First-principles data

wurtzite AlN (P63mc), Zn on Al's site next to interstitial H, charge 0, atom: N with 3 Al at 1.85 to 1.88 Å and 1 Zn at 1.94 Å, 1.9 Å from the defect by PBEsol ΔSCF on r²SCAN geometries (remark: such values missed their lab check) => core-level N 1s binding-energy shift (relative to the perfect crystal) -0.27 eV
(101)-oriented α-cristobalite SiO2 with a single-silanol surface concentration of 4.9 × 10¹⁴ cm⁻², N atom (in C2H7NSi; bonded to 2 C and Si; accepting an H bond from O) of the adsorbed product of the step O-SiH(NMe2)2* + H → O-SiH(NMe2)* + HNMe2 (earlier: SiH(NMe2)3 binds at O-H and loses NMe2 as HNMe2), coverage 0.61 per nm² by r²SCAN ΔSCF on r²SCAN+rVV10 geometries (remark: not checked against measurements; the product may have lower forms) => core-level N 1s binding-energy shift (relative to N bonded to 2 C and Si in gaseous SiH(NMe2)3) 1.04 eV, initial-state part of the N 1s shift (relative to N bonded to 2 C and Si in gaseous SiH(NMe2)3) 1.69 eV, final-state (screening) part of the N 1s shift (relative to N bonded to 2 C and Si in gaseous SiH(NMe2)3) -0.65 eV
diamond cubic Si (Fd-3m), N on Si's site next to interstitial N, charge 0, atom: N with 3 Si at 1.77 to 1.82 Å, part of the defect by HSE06 ΔSCF on r²SCAN geometries (remark: such values missed their lab check; one k-point can split like atoms by about 0.3 eV) => core-level N 1s binding-energy shift (relative to N on Si's site at charge -1) 0.33 eV
Ru(0001) with a quarter monolayer of atomic oxygen adsorbed at hcp hollows in a (2×2) arrangement, N atom (in C6H18HfN3; bonded to 2 C and Hf, and to Ru of the surface) of the adsorbed product of the step Hf(NMe2)4 → Hf(NMe2)3* + NMe2*, coverage 0.99 per nm² by PBEsol ΔSCF on r²SCAN+rVV10 geometries (remark: not checked against measurements; the product may have lower forms) => core-level N 1s binding-energy shift (relative to N bonded to 2 C and Hf in gaseous Hf(NMe2)4, after adding the adsorbate-free surface's work function) 0.57 eV
pristine Rh(111), N atom (bonded to H and 2 Si) of intact adsorbed SiMe3(NHSiMe3), coverage 1.01 per nm² by PBEsol ΔSCF on r²SCAN+rVV10 geometries (remark: not checked against measurements; at best metastable, as a reacted form is lower) => core-level N 1s binding-energy shift (relative to N bonded to H and 2 Si in gaseous SiMe3(NHSiMe3), after adding the adsorbate-free surface's work function) -0.71 eV
hydroxylated m-ZrO2(-111) at a bridging OH coverage of 4.5 nm⁻², N atom (in C12H33HfN4; bonded to H, 2 C and Hf; donating an H bond to O) of reacted Hf(NEtMe)4 (turned into C12H33HfN4 (with H from the slab, on O and Zr)), coverage 0.75 per nm² by HSE06 ΔSCF on r²SCAN+rVV10 geometries (remark: not checked against measurements; other products may be lower) => core-level N 1s binding-energy shift (relative to N bonded to 2 C and Hf in gaseous Hf(NEtMe)4) 1.10 eV
β-Si3N4 (0001) with surface densities of 6.0 nm⁻² for NH2 and 6.0 nm⁻² for NH, N atom (in C6H18N3Zr; bonded to 2 C and Zr; accepting an H bond from N; one of 3 alike) of the adsorbed product of the step N-H* + Zr(NMe2)4 → N-Zr(NMe2)3* + HNMe2, coverage 0.67 per nm² by HSE06 ΔSCF on r²SCAN+rVV10 geometries (remark: not checked against measurements; the product may have lower forms) => core-level N 1s binding-energy shift (relative to N bonded to 2 C and Zr in gaseous Zr(NMe2)4) -1.64 eV
Al0.25Ga0.75N(0001) with an overlayer of Al2O3, N atom (bonded to 1 Al at 1.91 Å and 3 Ga at 1.94 to 1.97 Å; 3.2 Å from the defect's centre; 6.1 Å into the Al0.25Ga0.75N from the interface at the N face (000-1) of Al0.25Ga0.75N) at an N vacancy (charge +1; 6.1 Å into the Al0.25Ga0.75N from the interface at the N face (000-1) of Al0.25Ga0.75N) in a stack by r²SCAN ΔSCF on HSE06 geometries (remark: atoms' shifts narrowly missed their lab check; one small model of the interface; the glass has partly ordered) => core-level N 1s binding-energy shift (relative to the same atom without the defect) 0.41 eV
a-InGaZnO4 (6.9 OH/nm²), N atom (bonded to 2 C, and to Zn of the surface) of intact adsorbed pyridine, coverage 0.86 per nm² by PBEsol ΔSCF on r²SCAN+rVV10 geometries (remark: not checked against measurements; one small patch, and a learned potential made the glass; the surface is metastable, as it has a lower form; a bond of the surface opens) => core-level N 1s binding-energy shift (relative to N bonded to 2 C in gaseous pyridine) -0.01 eV
sinoite (Si2N2O), C_N, charge -1, atom: N with 3 Si at 1.70 to 1.75 Å, 2.8 Å from the defect by HSE06 ΔSCF on r²SCAN geometries (remark: such values missed their lab check) => core-level N 1s binding-energy shift (relative to the perfect crystal) -0.95 eV
clean RuAl(110), N atom (in C5H16NSi2; bonded to H and 2 Si, and to Ru of the surface) of reacted SiMe3(NHSiMe3) (split into C5H16NSi2 (on Ru) and CH3 (on Ru)), coverage 1.00 per nm² by RPBE ΔSCF on r²SCAN+rVV10 geometries (remark: not checked against measurements; other products may be lower) => core-level N 1s binding-energy shift (relative to N bonded to H and 2 Si in gaseous SiMe3(NHSiMe3), after adding the adsorbate-free surface's work function) -0.45 eV
α-Al2O3, nearest-neighbor F_O–N_O pair, charge 0, atom: N with 4 Al at 1.83 to 1.88 Å, part of the defect by PBEsol ΔSCF on r²SCAN geometries (remark: such values missed their lab check) => core-level N 1s binding-energy shift (relative to N on O's site at charge -1) 0.76 eV
O(2×1)/Mo(110) with threefold-hollow adsorption at θ_O = 0.5, N atom (in C6H16NSi; bonded to 2 C and Si) of reacted SiH3(NiPr2) (split into C6H16NSi (on O) and H (on Mo)), coverage 0.89 per nm² by PBEsol ΔSCF on r²SCAN+rVV10 geometries (remark: not checked against measurements; other products may be lower; the hole is probably overscreened in this small cell) => core-level N 1s binding-energy shift (relative to N bonded to 2 C and Si in gaseous SiH3(NiPr2), after adding the adsorbate-free surface's work function) -0.19 eV
wurtzite GaN (P63mc), Mg on Ga's site next to interstitial F, charge -2, atom: N with 3 Ga at 1.87 to 1.94 Å and 1 Mg at 2.11 Å, 2.1 Å from the defect by PBEsol ΔSCF on r²SCAN geometries (remark: such values missed their lab check) => core-level N 1s binding-energy shift (relative to the perfect crystal) -1.76 eV
4H-SiC (P63mc), interstitial N next to interstitial N, 4H polytype, charge 0, on the C site with 4 Si at 1.89 Å, atom: N with 1 C at 1.43 Å and 2 Si at 1.65 to 1.70 Å, part of the defect by HSE06 ΔSCF on r²SCAN geometries (remark: such values missed their lab check) => core-level N 1s binding-energy shift (relative to N on C's site at charge +1) -2.28 eV
Si3N4 on the polar faces of GaN, N atom (bonded to 3 Si at 1.63 to 1.80 Å; 3.8 Å from the defect's centre; 4.1 Å into the amorphous Si3N4 from the interface at the Ga face (0001) of GaN) at an N vacancy (charge -1; 5.5 Å into the amorphous Si3N4 from the interface at the Ga face (0001) of GaN) in a stack by HSE06 ΔSCF (remark: atoms' shifts narrowly missed their lab check; one small model of the interface; includes a wider rearrangement of the stack; atoms move off their sites; a bond of the stack has broken) => core-level N 1s binding-energy shift (relative to the same atom without the defect) -1.19 eV
diamond (C), nearest-neighbor N_C–Si_C pair, charge +1, atom: N with 3 C at 1.54 Å and 1 Si at 1.72 Å, part of the defect by r²SCAN ΔSCF (remark: such values missed their lab check) => core-level N 1s binding-energy shift (relative to N on C's site at charge +1) -0.77 eV, initial-state part of the N 1s shift (relative to N on C's site at charge +1) -1.08 eV, final-state (screening) part of the N 1s shift (relative to N on C's site at charge +1) 0.31 eV
Si3N4 layer on the (001) surface of silicon, N atom (bonded to 3 Si at 1.71 to 1.84 Å; 2.4 Å from the defect's centre; 3.0 Å into the amorphous Si3N4 from the interface) at interstitial H (charge -1; 1.1 Å into the amorphous Si3N4 from the interface) in a stack by HSE06 ΔSCF (remark: atoms' shifts narrowly missed their lab check; one small model of the interface) => core-level N 1s binding-energy shift (relative to the same atom without the defect) -1.25 eV
GaN(1-100) with an overlayer of SiO2, N atom (bonded to 4 Ga at 1.92 to 1.95 Å; 1.7 Å into the GaN from the interface) in a stack by r²SCAN ΔSCF on HSE06 geometries (remark: atoms' shifts narrowly missed their lab check; one small model of the interface) => core-level N 1s binding-energy shift (relative to the mean line inside the GaN) 0.01 eV
Ge-I, nearest-neighbor N_Ge–F_i pair, at the measured lattice, charge 0, atom: N with 3 Ge at 1.94 to 1.96 Å and 1 F at 2.45 Å, part of the defect by HSE06 ΔSCF on r²SCAN geometries (remark: such values missed their lab check; one k-point can split like atoms by about 0.3 eV) => core-level N 1s binding-energy shift (relative to N on Ge's site at charge -1) 0.19 eV
hydroxylated monoclinic HfO2(-111) surface (2.3 terminal OH/nm², 2.3 bridging OH/nm²), N atom (in C6H16HfN2; bonded to 2 C and Hf, and to Hf of the surface) of the adsorbed product of the step O-H* + O-Hf(NEtMe)3* → (O)2Hf(NEtMe)2* + HNEtMe (earlier: Hf(NEtMe)4 binds at O-H and loses NEtMe as HNEtMe), coverage 0.76 per nm² by HSE06 ΔSCF on r²SCAN+rVV10 geometries (remark: not checked against measurements; the product may have lower forms) => core-level N 1s binding-energy shift (relative to N bonded to 2 C and Hf in gaseous Hf(NEtMe)4) -0.19 eV
Ir(111)-(2×2)-O (θ = 1/4, fcc sites), N atom (bonded to H, N and C; donating an H bond to O) of intact adsorbed benzotriazole, coverage 0.98 per nm² by PBEsol ΔSCF on r²SCAN+rVV10 geometries (remark: not checked against measurements) => core-level N 1s binding-energy shift (relative to N bonded to H, C and N in gaseous benzotriazole, after adding the adsorbate-free surface's work function) -0.77 eV